Calculated properties

When CsCu2Sb [C2/m] is calculated with vdW-DF3-opt2, the mass density is 5.34 g/cm3, the formation energy ΔEcp relative to the most competing phases is 138 meV atom⁻¹ and the Fermi-level density of states is 0.40 per eV per atom.
We ran r2SCAN on LaMoSbO6 [P-42_1m] and found that its mass density is 5.29 g/cm3, its formation energy ΔEcp relative to the most competing phases is 56 meV atom⁻¹ and its E_coh per atom is 5.67 eV atom⁻¹.
We ran HSE06 on Hf2B2O7 [P-1] and found that its theoretical energy band gap is 5.93 eV.
We ran PBEsol on Mg5Pt6In [P4/mmm] and found that its bulk modulus B is 142 GPa.
When η-Mo3Ni3C is calculated with r2SCAN (remark: the magnetic order is undecided), the maximum on-site magnetic moment is 0.20 μ_B, the spontaneous magnetization is 0.10 T, the spin polarization ratio at the Fermi energy (absolute value) is 15 % and the energetic preference for ferromagnetism over the lowest-lying alternative ordering is 1 meV per magnetic atom.
When the Ti5AlGeSi8(001) surface [P-1] is calculated with r2SCAN (remark: on (001), with the saddle 0.02 eV below the gas), the dissociative adsorption barrier of gas-phase N2 (r2SCAN) is 0.00 eV.
When La4Mg3W3O18 [C2] is calculated with HSE06, the net magnetic moment μ is 0.00 μB per atom.
When the Zr2NS(0001) surface [P6_3/mmc] is calculated with PET-MAD, the E_ads(H2, molecular) (MLIP energies and geometries) is -0.17 eV.